{"formula": "forsterite (Mg₂SiO₄)", "sg": "Pnma", "case": "ion: Mg, by: vacancy, directions: 1", "xc": "r2SCAN (on a learned potential's structures, which DFT didn't relax again where its forces were small, with any size correction from that potential's own relaxations)", "remark": "here with no correction for the supercell's size", "V_Mg hopping barrier E_mig for the easiest percolating pathway [eV]": 0.92}